Hf on Al's site next to La on Al's site in alpha-Al2O3 (space group R-3c) (in its lowest form at each charge) was studied in HSE06 (remark: the supercell may bias an open shell's anisotropy; not checked against measurements), where its slope of defect formation energy vs. (001) biaxial tensile strain, charge state -1, Fermi level at VBM equals -1018 meV/%, its rate of change of the formation energy with uniaxial-stress tensile strain along [100], q = -1, Fermi energy at the valence band edge, lowest value over orientations equals -398 meV/% and its maximum strain derivative of the defect formation energy over orientations, uniaxial tension along [100], charge state -1, Fermi level at the VBM equals -334 meV/%.